Calculated properties

DFT-PBEsol predicts that the band of the Ga-O stretch of OH bonded to Ga (one mode per cell) at the reacting site before the step O-H* + O-SiH3* → (O)2SiH2* + H2 (earlier: SiH3(NiPr2) binds at O-H and loses NiPr2 as HNiPr2) on amorphous InGaZnO4 with 6.9 OH per nm² (1.2 nm² cell) (remark: not checked against measurements; one small patch, and a learned potential made the glass; rough, from few k-points) has an infrared intensity (per cell, summed over both in-plane directions) of 150 km/mol.
r²SCAN+rVV10 predicts that the band of the antisymmetric Mo-Cl stretch of Cl bonded to Mo (one mode per cell) at the reacting site after the step O-H* + (O)2MoCl3* → (O)3MoCl2* + HCl (earlier: MoCl5 binds at O-H and loses Cl as HCl, then the grafted group loses Cl as HCl to another O-H) on a-SiO2 with 4.1 surface OH sites per nm² (cell area 1.5 nm²) (remark: not checked against measurements; one small patch, and a learned potential made the glass; the product may have lower forms; less sure, as it couples to atoms that were held) has an infrared intensity (per cell, field normal to the surface) of 12 km/mol.
r²SCAN+rVV10 gives the band of the N-H stretch of hydrogen-bonded NH bonded to two Si (the lower in wavenumber of 2 such; one mode per cell) at the reacting site before the step N-H* + N-Hf(NH2)3* → (N)2Hf(NH2)2* + NH3 (earlier: HfCl4 binds at N-H and loses Cl as HCl, then NH3 replaces the grafted group's Cl with NH2, releasing HCl (three times)) on β-Si3N4(0001) with 6.0 NH2 and 6.0 NH per nm² (1.5 nm² cell) (remark: not checked against measurements) an infrared intensity (per cell, field normal to the surface) of 41 km/mol.
DFT-PBEsol gives the band of the Ge-Si stretch of SiH2 bonded to Ge and Si (mixed with the rock of SiH2 bonded to Ge and Si; rock of SiH3 bonded to Si; 2 modes per cell) at the reacting site after the step Si2H6(g) → Si2H5* + H* (at neighbouring atoms of two dimers in one row (bare Si and bare Ge)) on adsorbate-free Si(001)-(2x1) (cell area 2.4 nm²) (remark: not checked against measurements; the product may have lower forms; less sure, as it couples to atoms that were held) an infrared intensity (per cell, field normal to the surface) of 1.6 km/mol.
rev-vdW-DF2 gives the band of the C-H stretch of CH3 bonded to Mo and Si (the lower in wavenumber of 2 such; 2 modes per cell) at the reacting site after the step SiMe3(NMe2) → SiMe3* + NMe2* on pristine Mo(110) (cell area 1.1 nm²) (remark: not checked against measurements; the product may have lower forms) an infrared intensity (per cell, field normal to the surface) of 0.4 km/mol.
DFT-PBEsol gives the band of the antisymmetric deformation of CH3 bonded to N (the higher in wavenumber of 2 such; 2 modes per cell) at the reacting site after the step SiMe3* → SiMe2* + Me* (earlier: SiMe3(NMe2) dissociates at its bond to NMe2) on bare Ir(111) (1.0 nm² cell) (remark: not checked against measurements; the product may have lower forms) an infrared intensity (per cell, field normal to the surface) of 5.5 km/mol.
rev-vdW-DF2 gives the band of the C-H stretch of CH3 bonded to Al and Ru (one mode per cell) at the reacting site after the step AlMe3 → AlMe2* + Me* on bare Ru(0001) (1.0 nm² cell) (remark: not checked against measurements; the product may have lower forms) an infrared intensity (per cell, field normal to the surface) of 5.4 km/mol.
r²SCAN+rVV10 gives the band of the bend of OH bonded to two Al (the 3rd highest in wavenumber of 4 such; one mode per cell) at the reacting site after the step O-H* + Si(nPr)Cl3 → O-Si(nPr)Cl2* + HCl on surface-hydroxylated α-Al2O3(0001) with bridge-bonded OH at an areal density of 15.3 nm⁻² (cell area 1.4 nm²) (remark: not checked against measurements; the product may have lower forms) an infrared intensity (per cell, field normal to the surface) of 0.1 km/mol.
DFT-PBEsol gives the band of the O-H stretch of hydrogen-bonded OH bonded to two Hf (the higher in wavenumber of 2 such; one mode per cell) at the reacting site after the step O-HfCl3* + H2O → O-HfCl2(OH)* + HCl (earlier: HfCl4 binds at O-H and loses Cl as HCl) on a-HfO2 with 6.7 surface OH sites per nm² (cell area 1.2 nm²) (remark: not checked against measurements; one small patch, and a learned potential made the glass; the product may have lower forms) an infrared intensity (per cell, field normal to the surface) of 32 km/mol.
DFT-PBEsol predicts that the band of the O-H stretch of weakly hydrogen-bonded OH bonded to Hf and Si (one mode per cell) at the reacting site after the step O-H* + HfCl4 → O-HfCl3* + HCl on 4H-SiC(0001) with 1 ML of OH atop the surface Si atoms (cell area 1.0 nm²) (remark: not checked against measurements; an idealized termination; the product may have lower forms) has an infrared intensity (per cell, field normal to the surface) of 1.1 km/mol.